| Crystal | Symmetry | Functional | Remark | Total magnetic moment per atom [Bohr magnetons per atom] |
|---|---|---|---|---|
| Mn2CoPb3 | Cmmm | r2SCAN | - | 1.55 |
| AgGe12Si16As3 | No. 1 | r2SCAN | - | 0.00 |
| Li4SrP2 | No. 166 | r2SCAN+rVV10 | - | 0.00 |
| Ce3Pd3Bi4 | No. 220 | r2SCAN+rVV10 | the magnetic order is undecided | 0.08 |
| Y6Bi5Te | No. 12 | r2SCAN+rVV10 | - | 0.00 |
| BaCaGe | No. 62 | r2SCAN | - | 0.00 |
| copper tantalum telluride | No. 215 | r2SCAN+rVV10 | - | 0.00 |
| HgZn2Te3 | Imm2 | HSE06+D3 | - | 0.00 |
| vanadium arsenide | No. 194 | r2SCAN+rVV10 | - | 0.00 |
| KNaMg2Si4O10F2 | C2 | r2SCAN | - | 0.00 |
| YMg16Al12 | No. 217 | r2SCAN | - | 0.00 |
| Zr3S4 | C2/m | r2SCAN | - | 0.00 |
| Sr9In3O2 | No. 164 | r2SCAN | - | 0.00 |
| RuAsTe | P21/c | r2SCAN+rVV10 | - | 0.00 |
| LiZn2Ga | Pmmn | r2SCAN | - | 0.00 |
| NaCrW2O8 | No. 13 | r2SCAN+U | - | 0.00 |
| NaTaN2 | No. 166 | r2SCAN | - | 0.00 |
| VSi | No. 63 | r2SCAN | - | 0.00 |
| Zr2TaC2 | No. 47 | r2SCAN | - | 0.00 |
| Fe2Co2Ge | No. 166 | r2SCAN | - | 1.63 |
| CdZnS2 | No. 115 | HSE06 | - | 0.00 |
| BaMg2Ga2N4 | Cm | r2SCAN+rVV10 | - | 0.00 |
| Ho4Pd10Ga21 | No. 12 | r2SCAN | 4f moments left out | 0.00 |
| Re4As6Se3 | No. 160 | r2SCAN+rVV10 | - | 0.00 |
| Ca2Pt2Sn | No. 15 | r2SCAN+rVV10 | - | 0.00 |
| Au5Sn7 | No. 12 | r2SCAN+rVV10 | - | 0.00 |
| KBaNbS4 | No. 62 | r2SCAN+rVV10 | - | 0.00 |
| Pb2As2O5 | P21/c | r2SCAN | - | 0.00 |
| Cu2MgIn2S5 | No. 20 | r2SCAN+rVV10 | - | 0.00 |
| lithium hafnate | No. 65 | HSE06 | - | 0.00 |
| Ca16Cr15TaO48 | No. 2 | r2SCAN+U | - | 0.04 |
| Sn3GeO8 | No. 71 | r2SCAN | - | 0.00 |